First-principles data

Within DFT-r2SCAN, Ti2V2Ir (space group I4/mmm) is found to have an E_form of -0.48 eV/atom.
Within DFT-r2SCAN, Ti4N (space group Pm-3m) is found to have a real part ε1 of the complex permittivity for 633 nm light of 1.6 and an imaginary part of the dielectric constant at a wavelength of 633 nm of 19.
Within DFT-r2SCAN, Sc3RhZn3Ge2 (space group P-62m) is found to have an occupation n_3d per Sc atom of 1.9, an occupied Sc 3d band center relative to the Fermi level of -2.00 eV, an occupation n_4d per Rh atom of 8.7, an occupied Rh 4d band center relative to the Fermi level of -2.29 eV, an occupation n_3d per Zn atom of 9.9 and an occupied Zn 3d band center relative to the Fermi level of -7.29 eV.
Ba4PdO6 (space group R-3c) was studied in DFT-r2SCAN, where its hydrostatic pressure coefficient of the energy gap equals -0.7 meV/GPa, its calculated derivative of the band gap with respect to ln V equals 0.06 eV, its calculated change in the smallest direct energy gap per unit volumetric strain equals 0.06 eV and its bulk modulus B equals 84.0 GPa.
Within DFT-r2SCAN, ScHfFeRu (space group F-43m) is found to have a reflectance (λ = 450 nm) of 48 %, a reflectance (λ = 550 nm) of 47 %, a reflectance (λ = 633 nm) of 51 % and a reflectance (λ = 650 nm) of 50 %.
Within r2SCAN+U shifted to the HSE06 gap, Pb2MnWO6 (space group Fm-3m) is found to have an α_direct at λ = 589 nm of 0.00 per μm and an ideal solar conversion efficiency of a 0.5 micron thick PV cell without phonon-assisted absorption of 6.8 %.
MgNbRu2 (space group P4/mmm) was studied in DFT-r2SCAN, where its bare plasma frequency ωpl equals 5.52 eV, its vF,rms equals 5.66 ×10⁵ m/s, its ρλ equals 10.3 ×10⁻¹⁶ Ω m², its minimum plasma frequency equals 4.96 eV, its maximum plasma frequency equals 6.51 eV and its resistivity × MFP along the best axis equals 8.33 ×10⁻¹⁶ Ω m².
Eu2Zn2As3 (space group C2/m) was studied in DFT-r2SCAN, where its bare plasma frequency ωpl equals 0.94 eV, its vF,rms equals 2.41 ×10⁵ m/s, its ρλ equals 144 ×10⁻¹⁶ Ω m², its minimum plasma frequency equals 0.62 eV, its maximum plasma frequency equals 1.24 eV and its resistivity × MFP along the best axis equals 84.7 ×10⁻¹⁶ Ω m².
MnRhAu2 (space group I-4m2) was studied in DFT-r2SCAN, where its average partial charge on manganese by Bader partitioning equals 1.03 e, its average partial charge on rhodium by Bader partitioning equals -0.21 e and its average partial charge on gold by Bader partitioning equals -0.41 e.
FeGeAsO (space group Pmc21) was studied in DFT-r2SCAN, where its average partial charge on iron by Bader partitioning equals 1.02 e, its average partial charge on germanium by Bader partitioning equals 0.91 e, its average partial charge on arsenic by Bader partitioning equals -0.68 e and its average partial charge on oxygen by Bader partitioning equals -1.25 e.
ZrTaVO6 (space group P4_2nm) was studied in r2SCAN+U shifted to the HSE06 gap, where its direct optical absorption onset E_onset at 1 μm⁻¹ equals 3.10 eV, its calculated absorption onset relative to the band gap equals 0.10 eV, its direct optical absorption onset E_onset at 10 μm⁻¹ equals 4.92 eV, its α_direct at λ = 589 nm equals 0.00 per μm and its ideal solar conversion efficiency of a 0.5 micron thick PV cell without phonon-assisted absorption equals 2.3 %.
Within DFT-r2SCAN, CaAl2 (space group P6_3/mmc) is found to have a bare plasma frequency ωpl of 2.52 eV, a vF,rms of 6.26 ×10⁵ m/s, a ρλ of 50.7 ×10⁻¹⁶ Ω m², a minimum plasma frequency of 1.83 eV, a maximum plasma frequency of 2.80 eV and a resistivity × MFP along the best axis of 42.3 ×10⁻¹⁶ Ω m².
Heusler Fe2VSi was studied in DFT-r2SCAN, where its ħω_p (intraband, unscreened) equals 3.83 eV, its position of the lowest plasmon resonance equals 21.76 eV, its solar absorptance of an opaque sample equals 44 %, its VLT (10 nm film) equals 13 % and its mean ε2 over 800–2500 nm (interband only, no Drude term) equals 21.
La2MgCoAl (space group P4/mmm) was studied in DFT-r2SCAN, where its elastic constant C11 equals 86.1 GPa, its elastic constant C12 equals 22.5 GPa, its elastic constant C13 equals 33.4 GPa, its elastic constant C33 equals 116 GPa, its elastic constant C44 equals 23.1 GPa and its elastic constant C66 equals 11.1 GPa.
Ru2Ge (space group Pnma) was studied in DFT-r2SCAN, where its elastic constant C44 equals 118 GPa, its elastic constant C55 equals 74.8 GPa and its elastic constant C66 equals 111 GPa.
RuSeS (space group Fdd2) was studied in DFT-r2SCAN, where its average Bader volume of Ru equals 14.6 Å³, its average Bader volume of Se equals 18.8 Å³ and its average Bader volume of S equals 17.4 Å³.
Within DFT-r2SCAN, BaSr3Mg8 (space group P3m1) is found to have a calculated band gap of 0.00 eV.
Within DFT-r2SCAN, CuPdSbSe3 (space group P212121) is found to have a calculated band gap of 0.52 eV.
Co2MoAl (space group P4/mmm) was studied in DFT-r2SCAN, where its cell volume per atom equals 12.4 A^3/atom.
Within r2SCAN+rVV10, BaSrIr (space group P2_1/m) is found to have an occupation n_5p per Ba atom of 6.0, an occupied Ba 5p band center relative to the Fermi level of -14.35 eV, an occupation n_5d per Ir atom of 8.3 and an occupied Ir 5d band center relative to the Fermi level of -2.78 eV.
Within DFT-r2SCAN, BaAl3 (space group Pmma) is found to have a product of resistivity and electron mean free path along the least favourable axis of 54.8 ×10⁻¹⁶ Ω m².
Within DFT-r2SCAN, AgAu6Bi (space group P4/mmm) is found to have a dNN(Ag–Au) of 2.89 angstrom, a shortest Au–Au distance of 2.89 angstrom and a dNN(Au–Bi) of 3.01 angstrom.
Within DFT-r2SCAN, Sc2MgZrN (space group P4/mmm) is found to have an average partial charge on scandium by Bader partitioning of 1.18 e, an average partial charge on magnesium by Bader partitioning of 0.82 e, an average partial charge on zirconium by Bader partitioning of -1.05 e and an average partial charge on nitrogen by Bader partitioning of -2.14 e.
Within DFT-r2SCAN, Ti2Co3Sn (space group P-3m1) is found to have an elastic constant C11 of 308 GPa, an elastic constant C12 of 109 GPa, an elastic constant C13 of 93.7 GPa, an elastic constant C33 of 308 GPa, an elastic constant C44 of 91.2 GPa and an elastic constant C14 of 19.2 GPa.